DFT results

## Sc2ZrS3 (space group P63/mmc)
LDA results
mean density of states in a window of roughly ±0.4 eV centred on E_F: 0.486 states/eV per atom

## La2OS2 (space group Cmc21, #36), (0 1 0) facet, thickness t = 22.9 Å
PBEsol+D3 results
calculated E_g^dir: 1.961 eV

## SiGe (space group Pnnm), Sb substituting for Ge, 1 in 16
PBEsol results
energy of substitution: 0.93 eV

## YIn2Sc3Pd6 (space group Immm, #71)
r²SCAN results
mean density of states in a window of roughly ±0.4 eV centred on E_F: 0.530 states/eV per atom
Hill shear modulus: 34.58 GPa
Young's modulus E in the Hill approximation: 94.62 GPa
Poisson's ratio from the Hill-averaged bulk and shear moduli: 0.368
polycrystalline longitudinal elastic wave velocity v_l: 4.465 km s⁻¹
isotropic aggregate V_S: 2.039 km s⁻¹

## Pd4Zn2GaSn (space group P4/mmm, #123), Ni substituting for Zn (14-fold site), substitution level 1/8
r²SCAN results
energy of substitution: 0.48 eV

## RuSi4P4 (space group P1)
r²SCAN results
lattice parameter a: 4.952 Å
b-axis length: 5.653 Å
lattice parameter c: 6.179 Å

## In3Ga2Al3As8 (space group P222, #16), Cd substituting for In (site 2 of 3), substitution level 1/6
HSE06 results
calculated max. energy gap near E_F: 0.990 eV
calculated energy separation between the highest filled and lowest empty states: 0.000 eV
max. atomic spin moment m_s: 0.110 μ_B

## Hf3ZrC2N2 (space group C2/m, #12)
PET-OMAD-S (machine-learned potential) results
atomic volume: 11.9 Å³ per atom

## BaSiSe3 (space group C2/m), (001) surface, 16.0 Å film
r2SCAN+SOC results
remark: doubtful: it includes the strain energy of another functional's geometry
specific surface energy: 0.16 J/m^2

## CaMgAl4 (space group F-43m, #216), neutral missing Al atom, supercell of 48 atoms
r2SCAN+D3(BJ) results
mean density of states in a window of roughly ±0.4 eV centred on E_F: 0.478 states/eV per atom

## CsCuF3 (space group I4/mcm), neutral F vacancy (6-fold site), 30-atom cell
LDA results
mean density of states in a window of roughly ±0.4 eV centred on E_F: 0.250 states/eV per atom

## IrRhCo2 (space group I-4m2, #119), (1 0 0) facet, thickness t = 5.4 Å
r²SCAN results
average nearest-neighbor distance: 2.569 Å
z_max − z_min of the slab's atomic positions: 3.667 Å
minimum nearest-neighbour distance: 2.561 Å

## BaSrAg2Zn2 (space group P-3m1, #164)
PET-OMAD-S (machine-learned potential) results
formation energy from the elements: -0.23 eV/atom

## BaSrZn2 (space group P4/mmm), neutral H interstitial, 32-atom cell
r²SCAN results
displacement d_max of the most displaced host atom: 0.143 Å

## Li4Ba3Bi4 (space group C2/m, #12), Sb substituting for Bi (6-fold site), substitution level 1/12
r2SCAN+SOC results
mean density of states in a window of roughly ±0.4 eV centred on E_F: 0.139 states/eV per atom

## BaPd2Ge (space group P63/mmc, #194)
PET-OMat-S (machine-learned potential) results
lowest zone-center optical phonon frequency (negative if imaginary): 25.54 1/cm

## Ti4NiC2 (space group Cmcm, #63), Mn substituting for Ni, substitution level 1/6
HSE06 results
energy of substitution: 2.74 eV

## Ta3Nb2V2N7 (space group P3m1, #156), Sn substituting for Nb (site 1 of 2), 25% Sn-doped
PBEsol+DMFT results
largest long-lived d-shell local moment in the paramagnetic state: 0.303 μ_B
largest equal-time local magnetic moment of any d shell: 1.690 μ_B

## Ca2RuIr3Si4 (space group P-4m2), Pd substituting for Ru, 1 in 4
r²SCAN results
lattice parameter a: 4.134 Å
lattice parameter c: 9.816 Å
mean dopant–neighbour distance over the 4 closest atoms: 2.483 Å
volume change per atom: 0.080 %

## Ni12CrGe5 (space group P-62m), far pair
MS-PBEl results
mean density of states in a window of roughly ±0.4 eV centred on E_F: 0.651 states/eV per atom
spin polarization P close to the Fermi level: 9.88 %
total spin magnetic moment of the cell: 7.854 μ_B
max. atomic spin moment m_s: 3.049 μ_B

## Tl2CdGeSe4 (space group I-42m, #121), (0 0 1) facet, thickness t = 16.7 Å
r2SCAN+rVV10+SOC results
specific surface energy: 0.91 J/m^2

## Ba2Pd2Se3S (space group Pm)
PBEsol results
isotropic aggregate V_S: 1.713 km s⁻¹
Debye temperature from elastic wave velocities: 190.8 K

## Mg2Cd3Se2Te3 (space group Imm2, #44), neutral missing Te atom (next to 2 Cd and 2 Mg), vs. pure elements, 30 atoms/cell
MACE-MPA-0 (machine-learned potential) results
ΔE_f: 2.77 eV

## LaIrPdSb2 (space group Cmme, #67), Pb substituting for Sb (4-fold site), substitution level 1/12
PET-MAD-S 1.6 (machine-learned potential) results
energy of substitution: 1.08 eV